Calculated properties

| Formula | Space group | Case | Theory | Remark | Surface energy γ [J/m^2] |
|---|---|---|---|---|---|
| CuNbO₃F | P1̄ | (110) facet | r²SCAN+U | - | 0.53 |
| lutetium boride LuB₄ | P4/mbm | (221) facet | r²SCAN+rVV10 | - | 2.18 |
| Co₄Pt₅ intermetallic | I4/mmm | (110) facet | DFT-r2SCAN | - | 2.08 |
| HfTi3 | P63/mmc | (30-31) surface | DFT-PBEsol | - | 2.10 |
| zircon-type TbAsO₄ | - | (310) facet | DFT-r2SCAN | - | 0.90 |
| BaGaN | C2/m | (20-3) surface | DFT-r2SCAN | - | 0.67 |
| cesium copper selenide CsCuSe₄ | P2₁2₁2₁ | (014) facet | r²SCAN+rVV10 | may be polar | 0.31 |
| Bi₂TeSe₆ | C2/m | (101) facet | r²SCAN+D4 | perhaps lowered by a distortion | 0.18 |
| Zr3P | P42/n | (111) surface | DFT-PBEsol | - | 1.99 |
| LiY₃Zn₂ intermetallic | P3̄m1 | (101̄0) facet | DFT-r2SCAN | - | 1.14 |
| calcium copper antimonide CaCuSb | P6₃/mmc | (101̄3) facet | DFT-r2SCAN | - | 0.82 |
| SrCu9Si4 | I4/mcm | (110) surface | DFT-r2SCAN | - | 1.55 |
| MgZr₈ intermetallic | Cmcm | (331) facet | DFT-r2SCAN | - | 1.61 |
| Hf₄ON | P2/m | (101) facet | r²SCAN+rVV10 | - | 2.43 |
| CuPO3 | R-3 | (11-20) surface | DFT-r2SCAN | perhaps lowered by a distortion | 0.41 |
| tantalum niobium antimonide TaNb₆Sb | Pm3̄ | (201) facet | DFT-PBEsol | - | 2.48 |
| Na2SnTeO6 | P21/c | (001) surface | DFT-r2SCAN | - | 1.27 |
| AgMg2AlS4 | I-42m | (110) surface | r²SCAN+rVV10 | - | 0.76 |
| titanium silicide Ti₂Si₃ | Pmmn | (110) facet | DFT-r2SCAN | - | 1.70 |
| Cu₂CdGeTe₃S | Cm | (021) facet | DFT-r2SCAN | may be polar | 0.39 |
| hafnium gallium germanide Hf₂GaGe | P2₁/m | (012) facet | DFT-r2SCAN | - | 1.56 |
| ScHf3O | Pm-3m | (100) surface | DFT-r2SCAN | - | 1.55 |
| Sc3Fe2Si3 | Cmcm | (130) surface, no spin | DFT-r2SCAN | - | 1.92 |
| Tl2CdGeTe4 | I-42m | (321) surface | r²SCAN+rVV10 | - | 0.38 |